Calculated properties

## La5RuSn2 (Pbam), (010) surface, 12.5 Å film
HSE12s results
mean density of states in a window of roughly ±0.2 eV centred on EF: 0.858 states/eV per atom